DFT results

Formula; Symmetry; System; Theory; Remark; Result
Zn6SeS2Te3; P31m; -1.6% biaxial strain in the (0001) plane; Stillinger-Weber (force field); -; "strain energy per atom 8.326 meV per atom; mean in-plane stress σ∥ (positive = tensile) -3.466 GPa"
NaLiTa2O6; R3; -1.5% uniaxial strain along [0001]; DFT-PBE; -; "strain energy per atom 1.688 meV per atom; uniaxial stress (tension positive) -2.883 GPa"
2H-WSe2; -; +3% biaxial strain in the (0001) plane, other dimensions held; MACE-MPA-0+D3(BJ) (machine-learned potential); -; "strain energy per atom 24.23 meV per atom; mean in-plane stress σ∥ (positive = tensile) 5.939 GPa"
W2Mo2Ru3Rh; Pm; -3.6% uniaxial strain along [100]; PET-OMat-S (machine-learned potential); -; "strain energy per atom 14.38 meV per atom; uniaxial stress (tension positive) -8.294 GPa"
Ga8P7As; F-43m; +2.25% biaxial strain in the (111) plane, other dimensions held; DFT-PBE; -; strain energy per atom 10.96 meV per atom
BaCaTi2O6; P4/mmm; +2.25% shear strain between [110] and [001]; rigid-ion Morse (force field); -; "strain energy per atom 2.282 meV per atom; tangential stress 2.684 GPa"
BiSb; P2_1/m; -3% uniaxial strain along [001]; DFT-PBE; doubtful; strain energy per atom 7.736 meV per atom
Ga3AlN4; Cm; -2.4% uniaxial strain along [001]; GFN1-xTB (tight binding); -; "strain energy per atom 3.360 meV per atom; uniaxial stress (tension positive) -3.485 GPa"
CoNiGeSi; P21; -1.2% uniaxial strain along [100]; PET-OMat-S (machine-learned potential); -; "strain energy per atom 0.918 meV per atom; uniaxial stress (tension positive) -2.084 GPa"
Ga4PAs3; Amm2; +3% biaxial strain in the (001) plane; DFT-PBEsol; -; "strain energy per atom 13.94 meV per atom; mean in-plane stress σ∥ (positive = tensile) 3.260 GPa"
cubic CdSe; F-43m; -1% uniaxial strain along [110]; DFT-PBE; -; "strain energy per atom 0.396 meV per atom; uniaxial stress (tension positive) -0.419 GPa"
GaAlO3; R-3; -1.6% biaxial strain in the (0001) plane; PBEsol+D3; -; "strain energy per atom 7.447 meV per atom; mean in-plane stress σ∥ (positive = tensile) -8.461 GPa"
zinc blende AlP; F-43m; +3% biaxial strain in the (111) plane; GFN1-xTB (tight binding); -; "strain energy per atom 16.36 meV per atom; mean in-plane stress σ∥ (positive = tensile) 3.943 GPa"
HgZnSTe; Pmm2; -0.8% biaxial strain in the (001) plane; Stillinger-Weber (force field); -; "strain energy per atom 0.772 meV per atom; mean in-plane stress σ∥ (positive = tensile) -0.578 GPa"
gahnite (ZnAl2O4); -; +2.4% biaxial strain in the (001) plane; SevenNet-0 (machine-learned potential); -; "strain energy per atom 7.974 meV per atom; mean in-plane stress σ∥ (positive = tensile) 5.328 GPa"
Ta3S2; Aem2; -1.5% biaxial strain in the (100) plane; CHGNet 0.3.0 (machine-learned potential); -; "strain energy per atom 2.319 meV per atom; mean in-plane stress σ∥ (positive = tensile) -1.361 GPa"
rock-salt AgCl; Fm-3m; +3% uniaxial strain along [001]; PET-MAD-S 1.6 (machine-learned potential); -; "strain energy per atom 2.553 meV per atom; uniaxial stress (tension positive) 1.192 GPa"
KLaRu2O6; I-42m; +1.5% biaxial strain in the (001) plane, other dimensions held; DFT-PBEsol; doubtful; "strain energy per atom 6.259 meV per atom; mean in-plane stress σ∥ (positive = tensile) 5.694 GPa"
Ge2Ga2Te5; P-3m1; -1.2% biaxial strain in the (0001) plane; rVV10; doubtful; strain energy per atom 1.940 meV per atom
NiFe; Cm; -2% biaxial strain in the (001) plane; MEAM (force field); -; "strain energy per atom 7.165 meV per atom; mean in-plane stress σ∥ (positive = tensile) -5.029 GPa"
Li4Au2GaPb; R3m; -3% biaxial strain in the (10-10) plane; MACE-MPA-0 (machine-learned potential); -; "strain energy per atom 7.443 meV per atom; mean in-plane stress σ∥ (positive = tensile) -2.359 GPa"
GaAlAsSb; P3m1; +5.4% shear strain between [1-100] and [0001]; LAK; -; "strain energy per atom 7.862 meV per atom; tangential stress 1.662 GPa"
CdI2-type SnSe2; -; +3% biaxial strain in the (0001) plane; r²SCAN+rVV10; -; "strain energy per atom 17.46 meV per atom; mean in-plane stress σ∥ (positive = tensile) 3.414 GPa"
Ge2As2Te5; P-3m1; +0.8% biaxial strain in the (0001) plane; DFT (LDA); -; "strain energy per atom 0.888 meV per atom; mean in-plane stress σ∥ (positive = tensile) 0.781 GPa"
Mn3FePd3Ni; Imm2; +1.5% uniaxial strain along [100]; PET-OMat-S (machine-learned potential); not the ground state; "strain energy per atom 0.841 meV per atom; uniaxial stress (tension positive) 1.295 GPa"
Zr3Se2S4; P-1; -0.5% biaxial strain in the (001) plane; CHGNet 0.3.0+D3(BJ) (machine-learned potential); -; "strain energy per atom 0.281 meV per atom; mean in-plane stress σ∥ (positive = tensile) -0.412 GPa"
W3MoS4Se4; P3m1; -3% biaxial strain in the (0001) plane; GFN1-xTB (tight binding); -; "strain energy per atom 22.09 meV per atom; mean in-plane stress σ∥ (positive = tensile) -6.958 GPa"
VSe2; -; sheet, +1% biaxial strain in its plane; SevenNet-0 (machine-learned potential); -; "strain energy per atom 1.099 meV per atom; mean in-plane 2D stress (positive = tensile) 0.542 N/m"
SnGeSe4; P2/m; +2% uniaxial strain along [001]; DFT (LDA); -; "strain energy per atom 2.610 meV per atom; uniaxial stress (tension positive) 1.709 GPa"
Fe2Co3Pt; Cmmm; +0.8% biaxial strain in the (100) plane; PET-OMat-S (machine-learned potential); -; "strain energy per atom 1.716 meV per atom; mean in-plane stress σ∥ (positive = tensile) 2.778 GPa"
BaAg2O2; I41/amd; +0.5% biaxial strain in the (110) plane; PET-OMat-S (machine-learned potential); -; "strain energy per atom 0.324 meV per atom; mean in-plane stress σ∥ (positive = tensile) 0.531 GPa"
Ge5Si3; P3m1; +2.4% uniaxial strain along [1-100]; PET-MAD-S 1.6 (machine-learned potential); -; "strain energy per atom 4.492 meV per atom; uniaxial stress (tension positive) 2.782 GPa"